| Crystal | Space group | System | Method | Remark | Result |
|---|---|---|---|---|---|
| single Sc adatom on suspended graphene with a 555-777 divacancy (3 pentagons, 3 heptagons) | - | - | HSE06+rVV10 on r2SCAN+rVV10 geometries | the same calculation in r2SCAN+rVV10 missed its lab check | −ΔE_ads at the most stable site, relative to the free atom 3.76 eV; transition-state energy for penetration relative to the free atom 1.61 eV; energy change from an adatom on the pristine sheet to the most stable site -2.57 eV; energy relative to an adatom on the pristine sheet at the transition state for passing through 2.80 eV |
| Mo (molybdenum) | Im-3m | Mn_Mo + C_i defect complex, supercell with 108 lattice sites | PBEsol on rescaled r2SCAN geometries | not checked against measurements; the functionals find different magnetic states; the interaction reaches far, so further shells and periodic images may matter | binding energy (most stable structure identified, positive for attraction and negative for repulsion) 1.028 eV |
| Ru (ruthenium) | P6_3/mmc | Mg_Ru + O_i defect complex, 96-site cell, 1.79 Å separation, no common host neighbours, O with 3 Ru neighbours | PBEsol on rescaled r2SCAN geometries | not checked against measurements | binding energy Eb (positive values indicate an attractive interaction) 1.079 eV |
| Cu | Fm-3m | Ta-P pair (Ta on Cu's site and P on Cu's site), 108-site supercell | PBEsol on rescaled r2SCAN geometries | the same calculation in r2SCAN missed its lab check on indium's pairs in Cu and Ag | binding energy (most stable structure identified, positive for attraction and negative for repulsion) 0.296 eV |
| In adatom on a free-standing 1T-SnS2 monolayer with a nearest-neighbour S divacancy across the layer, one vacancy in the top and one in the bottom face | - | - | rev-vdW-DF2 on r2SCAN+rVV10 geometries | the same calculation in r2SCAN+rVV10 missed its lab check; a lower state that displaces an atom of the sheet isn't counted | −ΔE_ads at the most stable site, relative to the free atom 2.35 eV; energy change from an adatom on the pristine sheet to the most stable site 0.05 eV |
| lone H atom on free-standing monolayer h-BN with a hexagonal hole made by removing the six atoms of one ring | - | - | rev-vdW-DF2 on r2SCAN+rVV10 geometries | barely checked against measurements | energy required to remove the atom from its most stable site to the free-atom state 3.64 eV; relative energy at the most stable site, ½ H2 reference -1.22 eV; deepest-site energy with respect to the adsorbed atom on the undefected layer -3.56 eV |
| Rh (rhodium) | Fm-3m | Ti_Rh + N_i defect complex, supercell with 108 lattice sites | r2SCAN | not checked against measurements; the interaction reaches far, so further shells and periodic images may matter | binding energy (most stable structure identified, positive for attraction and negative for repulsion) 0.376 eV |
| Re adatom on free-standing O-doped 1H-MoTe2 monolayer (one upper-face Te replaced by O) | - | - | r2SCAN+rVV10 | this method missed its lab check | −ΔE_ads at the most stable site, relative to the free atom 4.96 eV; transition-state energy for penetration relative to the free atom -3.74 eV; lowest-energy-site energy with respect to bulk rhenium 3.00 eV; saddle-point energy for Re permeation through the sheet, relative to bulk Re 4.22 eV; energy change from an adatom on the pristine sheet to the most stable site -3.48 eV; energy relative to an adatom on the pristine sheet at the transition state for passing through -2.26 eV |
| Al (aluminum) | Fm-3m | Mn_Al + O_i defect complex, supercell with 108 lattice sites | PBEsol on rescaled r2SCAN geometries | not checked against measurements; may not be converged with the k-mesh | binding energy (most stable structure identified, positive for attraction and negative for repulsion) 0.037 eV |
| CuAl2 | I4/mcm | Mn-H pair (Mn on Cu's site and interstitial H), θ phase structure, 96-site supercell, 3.39 Å apart, sharing 1 host neighbour, H beside 2 Al | RPBE on rescaled r2SCAN geometries | not checked against measurements; the functionals find different magnetic states | binding energy Eb (positive values indicate an attractive interaction) 0.031 eV |
| Re/1T-PtS2 monolayer with one upper-face S monovacancy (one Re atom, no substrate) | - | - | r2SCAN+rVV10 | this method missed its lab check; a lower state that displaces an atom of the sheet isn't counted; a site away from the opening is lower | −ΔE_ads at the most stable site, relative to the free atom 5.16 eV; lowest-energy-site energy with respect to bulk rhenium 2.80 eV |
| free-standing monolayer 1H-MoS2 with one Nb_Mo substitutional defect and one adsorbed Re atom | - | - | r2SCAN+rVV10 | this method missed its lab check; a lower state that displaces an atom of the sheet isn't counted | −ΔE_ads at the most stable site, relative to the free atom 3.77 eV; lowest-energy-site energy with respect to bulk rhenium 4.19 eV; energy change from an adatom on the pristine sheet to the most stable site -2.08 eV |
| one In atom on free-standing pristine monolayer 1H-MoS2, at 4% biaxial tension | - | - | rev-vdW-DF2 on r2SCAN+rVV10 geometries | the same calculation in r2SCAN+rVV10 missed its lab check | −ΔE_ads at the most stable site, relative to the free atom 1.87 eV; transition-state energy for penetration relative to the free atom 2.80 eV |
| RuAl | Pm-3m | Ti-N pair (Ti on Al's site and interstitial N), CsCl type structure, 108-site supercell, 1.88 Å apart, sharing 4 host neighbours, N beside 1 Al and 4 Ru | PBEsol on rescaled r2SCAN geometries | not checked against measurements | binding energy Eb (positive values indicate an attractive interaction) 0.447 eV |
| isolated Ru atom on a suspended pristine 1T-PtSe2 monolayer | - | - | HSE06+rVV10 on r2SCAN+rVV10 geometries | the same calculation in r2SCAN+rVV10 missed its lab check; may not be converged; at its deepest site the atom has taken the place of one Pt, which it pushed off | −ΔE_ads at the most stable site, relative to the free atom 3.03 eV |